Simulation summary

Al6Cu5Pd (Cmmm) was studied in r2SCAN, where its perceptual lightness L* equals 86, its CIELAB a* equals 0.00, its b* (CIELAB color) equals -1 and its C* value in CIELAB color space equals 1. Sn4PtCo (P4/mmm) was studied in r2SCAN, where its perceptual lightness L* equals 80, its CIELAB a* equals -1, its b* (CIELAB color) equals 3 and its C* value in CIELAB color space equals 3. Within r2SCAN, GaMnHf (P6_3/mmc) is found to have a perceptual lightness L* of 77, a CIELAB a* of 3, a b* (CIELAB color) of 1 and a C* value in CIELAB color space of 3. Within r2SCAN, Pd3Ni2Ti (Cmmm) is found to have a perceptual lightness L* of 84, a CIELAB a* of -1, a b* (CIELAB color) of 0.00 and a C* value in CIELAB color space of 1. PdW3Ta4 (Pmmm) was studied in r2SCAN, where its perceptual lightness L* equals 82, its CIELAB a* equals 0.00, its b* (CIELAB color) equals 7 and its C* value in CIELAB color space equals 7. Within r2SCAN, Mo6TbS8 (R-3) is found to have a perceptual lightness L* of 73, a CIELAB a* of -1, a b* (CIELAB color) of 5 and a C* value in CIELAB color space of 5. Mo2V5 (C2/m) was studied in r2SCAN, where its perceptual lightness L* equals 81, its CIELAB a* equals 0.00, its b* (CIELAB color) equals 4 and its C* value in CIELAB color space equals 4. Zr5HfP6 (C2/m) was studied in r2SCAN, where its perceptual lightness L* equals 67, its CIELAB a* equals 2, its b* (CIELAB color) equals -4 and its C* value in CIELAB color space equals 4. Within r2SCAN, Zn9Mg2Sr3 (Immm) is found to have a perceptual lightness L* of 86, a CIELAB a* of 0.00, a b* (CIELAB color) of 2 and a C* value in CIELAB color space of 2. Within r2SCAN, Ir2RhCo2 (P-3m1) is found to have a perceptual lightness L* of 89, a CIELAB a* of 2, a b* (CIELAB color) of 2 and a C* value in CIELAB color space of 3. Zn3AuSc4 (P4/mmm) was studied in r2SCAN, where its perceptual lightness L* equals 73, its CIELAB a* equals 1, its b* (CIELAB color) equals 2 and its C* value in CIELAB color space equals 2. Within r2SCAN, Ni3ScCa2As4 (P-4m2) is found to have a perceptual lightness L* of 68, a CIELAB a* of 0.00, a b* (CIELAB color) of 0.00 and a C* value in CIELAB color space of 0.00. PtRh3B2 (Pm) was studied in r2SCAN, where its perceptual lightness L* equals 79, its CIELAB a* equals -1, its b* (CIELAB color) equals 8 and its C* value in CIELAB color space equals 8. Within r2SCAN, Mg4SnBi (C2/m) is found to have a perceptual lightness L* of 72, a CIELAB a* of 1, a b* (CIELAB color) of -9 and a C* value in CIELAB color space of 9. Al2GaCu2Sr (Cmcm) was studied in r2SCAN, where its perceptual lightness L* equals 81, its CIELAB a* equals 0.00, its b* (CIELAB color) equals 0.00 and its C* value in CIELAB color space equals 0.00. Within r2SCAN, Zn3AuSr2 (Fmmm) is found to have a perceptual lightness L* of 83, a CIELAB a* of 0.00, a b* (CIELAB color) of -1 and a C* value in CIELAB color space of 1. Within r2SCAN, BiGaPd4 (Pmna) is found to have a perceptual lightness L* of 80, a CIELAB a* of 0.00, a b* (CIELAB color) of 3 and a C* value in CIELAB color space of 3. Within r2SCAN, In3ZnSr2 (Pmm2) is found to have a perceptual lightness L* of 81, a CIELAB a* of 6, a b* (CIELAB color) of 16 and a C* value in CIELAB color space of 17. MgRhIr2 (Imm2) was studied in r2SCAN, where its perceptual lightness L* equals 85, its CIELAB a* equals 0.00, its b* (CIELAB color) equals 0.00 and its C* value in CIELAB color space equals 0.00. Within r2SCAN, ScZr2 (C2/c) is found to have a perceptual lightness L* of 82, a CIELAB a* of 1, a b* (CIELAB color) of 0.00 and a C* value in CIELAB color space of 1. Within r2SCAN, ZnAuLaSr (P4mm) is found to have a perceptual lightness L* of 83, a CIELAB a* of -6, a b* (CIELAB color) of 11 and a C* value in CIELAB color space of 12. Within r2SCAN, CaHgPb (P63/mmc) is found to have a perceptual lightness L* of 86, a CIELAB a* of 1, a b* (CIELAB color) of 4 and a C* value in CIELAB color space of 4. Within r2SCAN, TbNiBC (P4/nmm) is found to have a perceptual lightness L* of 76, a CIELAB a* of -2, a b* (CIELAB color) of 3 and a C* value in CIELAB color space of 4. GaZnCu2Ca (Imm2) was studied in r2SCAN, where its perceptual lightness L* equals 89, its CIELAB a* equals -4, its b* (CIELAB color) equals 8 and its C* value in CIELAB color space equals 9.